Computed values

## monoclinic HfO2 (space group P2_1/c, monoclinic), interstitial Cu atom adjacent to a Sr atom occupying a Hf lattice site (Cu_i–Sr_Hf), charge +2, spin 1/2, about C1 symmetry, nucleus: Hf with 7 O at 2.03 to 2.26 Å, 3.12 Å from the atom with the most spin
hybrid DFT (HSE06) results
remark: the isotropic part lacks core polarization
principal ¹⁷⁷Hf hyperfine value (smallest in size): -6.15 MHz
principal ¹⁷⁷Hf hyperfine value (middle in size): -6.23 MHz
principal ¹⁷⁷Hf hyperfine value (largest in size): -7.11 MHz